First-principles data

Within N12, Fe-site Ru (next to 4 Co and 4 Fe) in inverse Heusler Fe$_{2}$CoGe (1 in 16) (remark: doubtful: it includes the strain energy of another functional's geometry) is found to have a substitution energy of 1.2 eV.
Within r2SCAN, Ag7Cu2 (space group R-3) is found to have a D(E) averaged from about 0.2 eV below to about 0.2 eV above E$_{F}$ of 0.257 states/eV per atom.
Within HSE06, a 2D sheet of NaAlP$_{2}$Se$_{6}$ is found to have a computed max. energy gap near E$_{F}$ of 3.158 eV and a computed gap between the highest occupied and lowest unoccupied levels of 3.158 eV.
Within MACE-MPA-0 (machine-learned potential), the (010) surface plane of laurionite-type SrHOI (8.4 Å film) is found to have a surface energy per unit area of 0.4 J m-2.